We ran TASK on r2SCAN+rVV10 geometries on a zero-bias junction of w-Al0.67Sc0.33N(0001) with Ti-terminated TiN(111) on both sides (8 cation planes thick, ordered alloy with zigzag chains of the rarer cation, rock-salt TiN strained to fit the film, abrupt single-domain model, with 1/3 H added for each outermost cation at its top interface, polarized away from the top interface) (remark: the same calculation in HSE06 missed its lab check; the electrode is strained by up to 5.6%) and found that its n-type Schottky barrier with polarisation pointing away from the interface is 1.02 eV, its φ_Bn at the interface where P points from the film into the electrode is 2.13 eV, its hole injection barrier at the electrode from which the polarization points away is 3.05 eV and its hole barrier height for polarization directed toward the interface is 1.94 eV. When a wurtzite Al0.67Sc0.33N(0001) capacitor with short-circuited Mo(110) electrodes (8 cation planes thick, ordered alloy with zigzag chains of the rarer cation, at +1% biaxial strain, bcc Mo strained to fit the film, abrupt single-domain model) is calculated with HSE06 band edges on the r2SCAN+rVV10 line-up (remark: this method missed its lab check), the n-type Schottky barrier with polarisation pointing away from the interface is 1.26 eV, the φ_Bn at the interface where P points from the film into the electrode is 1.58 eV, the hole injection barrier at the electrode from which the polarization points away is 2.73 eV and the hole barrier height for polarization directed toward the interface is 2.42 eV. When a shorted capacitor of polar (Pca21) Hf0.5Zr0.5O2 (001) between Ti-ended TiN(111) electrodes (8 cation planes thick, ordered alloy, rock-salt TiN strained to fit the film, abrupt single-domain model, polarization counted from cubic fluorite, with Ru in place of the metal of the electrode's first plane at its top interface, polarized away from the top interface) is calculated with r2SCAN+rVV10 (remark: the same calculation in HSE06 missed its lab check; the film became distorted at an interface), the n-type Schottky barrier with polarisation pointing away from the interface is 1.34 eV, the φ_Bn at the interface where P points from the film into the electrode is 0.37 eV, the hole injection barrier at the electrode from which the polarization points away is 3.23 eV and the hole barrier height for polarization directed toward the interface is 4.20 eV. When a short-circuited WSi2(110)/wurtzite Al0.86Sc0.14N(0001)/WSi2(110) capacitor (8 cation planes thick, ordered alloy with zigzag chains of the rarer cation, tetragonal WSi2 strained to fit the film, abrupt single-domain model) is calculated with spin-polarized r2SCAN+rVV10 on geometries relaxed without spin (remark: the same calculation in HSE06 missed its lab check; the electrode is strained by up to 7.7%; an electrode reconstructed), the n-type Schottky barrier with polarisation pointing away from the interface is 1.64 eV, the φ_Bn at the interface where P points from the film into the electrode is 2.05 eV, the hole injection barrier at the electrode from which the polarization points away is 2.38 eV and the hole barrier height for polarization directed toward the interface is 1.97 eV.